Simulation summary

compound & space group & system & method & result \\
\hline
orthorhombic Y$_{3}$GeSe$_{2}$ & Immm, orthorhombic & - & r2SCAN+rVV10 & magnetization M 0.00 μ_B/atom \\
hexagonal Rh$_{3}$Sn$_{2}$Ge & P$\bar{6}$2m, hexagonal & spin-orbit: if heavy & the Boltzmann equation for a metal (on r2SCAN's electron-phonon coupling, with PBEsol's spin-orbit correction) & phonon-limited electrical resistivity at 300 K (r2SCAN, including any spin-orbit correction) 6.43 μΩ cm; minimum over directions of the phonon-limited resistivity ρ at 300 K (r2SCAN, with SOC correction if any) 2.43 μΩ cm; maximum-to-minimum directional resistivity ratio from r2SCAN with any spin-orbit coupling correction 14.97; electron mean free path λ at 300 K (r2SCAN, with any SOC correction) 21.5 nm; τ$_{Drude}$(300 K) 25.8 fs; ρ(300 K) for 8 nm × 8 nm wire (r2SCAN, SOC-corrected where applicable) 4.7 μΩ cm \\